In-Ga-Zn oxide (amorphous, 3:1:1 metal atomic ratio), O atom (neighbours Ga at 1.91 Å (which has 5 O), In at 2.07 Å (5 O), In at 2.15 Å (6 O)), melt-quench model no. 5, without defects, 1 eV smearing, energy calibration from the experimental ZnO peak position; r2SCAN with a full core hole (remark: such values missed their lab check; a learned potential made the glass); onset of the O K-edge absorption (where the cross-section reaches 0.25 Mb) 531.45 eV; centroid of the O K-edge absorption (over 528 to 548 eV) 538.49 eV; peak energy of the O K-edge absorption (1st of 5 peaks) 532.9 eV; peak energy of the O K-edge absorption (2nd of 5 peaks) 535.2 eV; peak energy of the O K-edge absorption (3rd of 5 peaks) 536.9 eV; peak energy of the O K-edge absorption (4th of 5 peaks) 539.6 eV
amorphous Ga2O3 (a-Ga2O3), O atom (of a hydroxyl; neighbours Ga at 1.96 Å (which has 5 O), Ga at 2.05 Å (6 O), Ga at 2.14 Å (5 O); H at 0.992 Å; 0.99 Å from the defect) at interstitial H (charge +1; as a hydroxyl; nearest metals Ga at 2.4 Å, Ga at 2.4 Å, Ga at 2.5 Å, Ga at 2.5 Å and Ga at 2.6 Å), broadened by 1 eV, energy scale aligned to the experimental peak of ZnO; LAK with a full core hole on r2SCAN geometries (remark: such values missed their lab check; a learned potential made the glass); onset of the O K-edge absorption (where the cross-section reaches 0.25 Mb) 534.44 eV; centroid of the O K-edge absorption (over 528 to 548 eV) 540.04 eV; peak energy of the O K-edge absorption (1st of 3 peaks) 537.9 eV; peak energy of the O K-edge absorption (2nd of 3 peaks) 541.1 eV; peak energy of the O K-edge absorption (3rd of 3 peaks) 544.9 eV
non-crystalline InGaZnO4 formed by cooling at 270 kelvin per picosecond, O atom (neighbours Ga at 1.78 Å (which has 4 O), Ga at 1.95 Å (5 O), Ga at 1.96 Å (5 O)), melt-quench model no. 7, without defects, 1 eV smearing, energy calibration from the experimental ZnO peak position; r2SCAN with half a core hole (remark: such values missed their lab check; a learned potential made the glass); onset of the O K-edge absorption (where the cross-section reaches 0.25 Mb) 532.92 eV; centroid of the O K-edge absorption (over 528 to 548 eV) 539.30 eV; peak energy of the O K-edge absorption (1st of 4 peaks) 535.4 eV; peak energy of the O K-edge absorption (2nd of 4 peaks) 537.7 eV; peak energy of the O K-edge absorption (3rd of 4 peaks) 540.4 eV; peak energy of the O K-edge absorption (4th of 4 peaks) 544.0 eV
In-Ga-Zn oxide (amorphous, 2:1:3 metal atomic ratio), O atom (neighbours Ga at 1.86 Å (which has 4 O), Zn at 2.02 Å (4 O), Zn at 2.04 Å (4 O), In at 2.20 Å (5 O)), melt-quench model no. 2, without defects, 1 eV smearing, energy calibration from the experimental ZnO peak position; r2SCAN with a full core hole (remark: such values missed their lab check; a learned potential made the glass); onset of the O K-edge absorption (where the cross-section reaches 0.25 Mb) 532.64 eV; centroid of the O K-edge absorption (over 528 to 548 eV) 538.39 eV; peak energy of the O K-edge absorption (1st of 3 peaks) 534.9 eV; peak energy of the O K-edge absorption (2nd of 3 peaks) 537.7 eV; peak energy of the O K-edge absorption (3rd of 3 peaks) 546.2 eV
In-Ga-Zn oxide (amorphous, 2:2:1 metal atomic ratio), O atom (neighbours Ga at 1.83 Å (which has 4 O), Zn at 1.99 Å (4 O), In at 2.18 Å (6 O)), melt-quench model no. 8, without defects, 1 eV smearing, energy calibration from the experimental ZnO peak position; r2SCAN with half a core hole (remark: such values missed their lab check; a learned potential made the glass); onset of the O K-edge absorption (where the cross-section reaches 0.25 Mb) 531.74 eV; centroid of the O K-edge absorption (over 528 to 548 eV) 538.71 eV; peak energy of the O K-edge absorption (1st of 2 peaks) 536.1 eV; peak energy of the O K-edge absorption (2nd of 2 peaks) 538.4 eV
amorphous In-Ga-Zn oxide (In:Ga:Zn = 1:3:6), O atom (neighbours Ga at 1.83 Å (which has 4 O), Ga at 1.85 Å (4 O), Zn at 2.36 Å (5 O)), defect-free, quenched sample 5, 1 eV broadening, energy scale calibrated to ZnO's measured peak; r2SCAN with a full core hole (remark: such values missed their lab check; a learned potential made the glass); onset of the O K-edge absorption (where the cross-section reaches 0.25 Mb) 531.87 eV; centroid of the O K-edge absorption (over 528 to 548 eV) 538.23 eV; peak energy of the O K-edge absorption (1st of 3 peaks) 534.4 eV; peak energy of the O K-edge absorption (2nd of 3 peaks) 541.4 eV; peak energy of the O K-edge absorption (3rd of 3 peaks) 544.8 eV
In-Ga-Zn oxide (amorphous, 10:1:1 metal atomic ratio), O atom (neighbours In at 2.11 Å (which has 5 O), In at 2.20 Å (5 O), In at 2.21 Å (5 O), In at 2.30 Å (4 O); 2.7 Å from the defect) at an O vacancy (charge 0; the missing O was bonded to 4 In; nearest metals In at 1.5 Å, In at 1.9 Å, In at 2.4 Å, In at 2.6 Å and In at 3.7 Å), broadened by 1 eV, energy scale aligned to the experimental peak of ZnO; r2SCAN with half a core hole (remark: such values missed their lab check; a learned potential made the glass; includes a lasting rearrangement of the glass); onset of the O K-edge absorption (where the cross-section reaches 0.25 Mb) 531.13 eV; centroid of the O K-edge absorption (over 528 to 548 eV) 538.10 eV; peak energy of the O K-edge absorption (1st of 4 peaks) 533.7 eV; peak energy of the O K-edge absorption (2nd of 4 peaks) 536.4 eV; peak energy of the O K-edge absorption (3rd of 4 peaks) 538.9 eV; peak energy of the O K-edge absorption (4th of 4 peaks) 543.5 eV
amorphous In-Zn oxide (In:Zn = 1:3), O atom (neighbours Zn at 1.99 Å (which has 3 O), Zn at 2.06 Å (4 O), In at 2.12 Å (5 O), In at 2.19 Å (6 O); 2.0 Å from the defect) at an O vacancy (charge 0; the missing O was bonded to 3 In and 1 Zn; nearest metals In at 1.8 Å, In at 2.0 Å, Zn at 2.5 Å, In at 2.7 Å and In at 3.5 Å), 1 eV broadening, energy scale calibrated to ZnO's measured peak; r2SCAN with a full core hole (remark: such values missed their lab check; a learned potential made the glass; it may ionize in a larger cell); onset of the O K-edge absorption (where the cross-section reaches 0.25 Mb) 531.66 eV; centroid of the O K-edge absorption (over 528 to 548 eV) 538.48 eV; peak energy of the O K-edge absorption (1st of 3 peaks) 533.9 eV; peak energy of the O K-edge absorption (2nd of 3 peaks) 539.3 eV; peak energy of the O K-edge absorption (3rd of 3 peaks) 543.5 eV
In-Ga-Zn oxide (amorphous, 5:1:6 metal atomic ratio), O atom (neighbours In at 2.08 Å (which has 5 O), In at 2.17 Å (5 O), In at 2.18 Å (5 O), In at 2.32 Å (6 O)), melt-quench model no. 6, without defects, 1 eV smearing, energy calibration from the experimental ZnO peak position; r2SCAN with a full core hole (remark: such values missed their lab check; a learned potential made the glass); onset of the O K-edge absorption (where the cross-section reaches 0.25 Mb) 531.37 eV; centroid of the O K-edge absorption (over 528 to 548 eV) 538.56 eV; peak energy of the O K-edge absorption (1st of 4 peaks) 532.6 eV; peak energy of the O K-edge absorption (2nd of 4 peaks) 534.5 eV; peak energy of the O K-edge absorption (3rd of 4 peaks) 540.7 eV; peak energy of the O K-edge absorption (4th of 4 peaks) 545.9 eV
amorphous In-Ga-O with In:Ga = 1:5, O atom (neighbours Ga at 1.81 Å (which has 4 O), Ga at 1.82 Å (4 O), In at 2.13 Å (6 O)), melt-quench model no. 4, without defects, 1 eV smearing, energy calibration from the experimental ZnO peak position; r2SCAN with a full core hole (remark: such values missed their lab check; a learned potential made the glass); onset of the O K-edge absorption (where the cross-section reaches 0.25 Mb) 532.87 eV; centroid of the O K-edge absorption (over 528 to 548 eV) 538.91 eV; peak energy of the O K-edge absorption (1st of 3 peaks) 534.9 eV; peak energy of the O K-edge absorption (2nd of 3 peaks) 538.8 eV; peak energy of the O K-edge absorption (3rd of 3 peaks) 545.6 eV
amorphous In-Ga-O with In:Ga = 1:2, O atom (neighbours Ga at 1.88 Å (which has 5 O), In at 2.16 Å (5 O), In at 2.20 Å (5 O), Ga at 2.20 Å (5 O); 1.39 Å from the defect) at an O vacancy (charge 0; the missing O was bonded to 2 In and 2 Ga; nearest metals In at 1.8 Å, Ga at 2.1 Å, Ga at 2.1 Å, In at 2.6 Å and Ga at 3.3 Å), broadened by 1 eV, energy scale aligned to the experimental peak of ZnO; LAK with a full core hole on r2SCAN geometries (remark: such values missed their lab check; a learned potential made the glass); onset of the O K-edge absorption (where the cross-section reaches 0.25 Mb) 532.02 eV; centroid of the O K-edge absorption (over 528 to 548 eV) 538.42 eV; peak energy of the O K-edge absorption (1st of 3 peaks) 533.4 eV; peak energy of the O K-edge absorption (2nd of 3 peaks) 534.9 eV; peak energy of the O K-edge absorption (3rd of 3 peaks) 539.9 eV
In-Ga-Zn oxide (amorphous, 4:1:1 metal atomic ratio), O atom (neighbours Zn at 1.97 Å (which has 5 O), Ga at 1.97 Å (4 O), In at 2.19 Å (3 O), In at 2.22 Å (6 O); 3.6 Å from the defect) at an O vacancy (charge 0; the missing O was bonded to 3 In; nearest metals In at 1.5 Å, In at 2.3 Å, In at 2.8 Å, In at 3.8 Å and In at 3.9 Å), broadened by 1 eV, energy scale aligned to the experimental peak of ZnO; r2SCAN with half a core hole (remark: such values missed their lab check; a learned potential made the glass; includes a lasting rearrangement of the glass); onset of the O K-edge absorption (where the cross-section reaches 0.25 Mb) 532.01 eV; centroid of the O K-edge absorption (over 528 to 548 eV) 538.79 eV; peak energy of the O K-edge absorption (1st of 3 peaks) 534.3 eV; peak energy of the O K-edge absorption (2nd of 3 peaks) 538.2 eV; peak energy of the O K-edge absorption (3rd of 3 peaks) 542.5 eV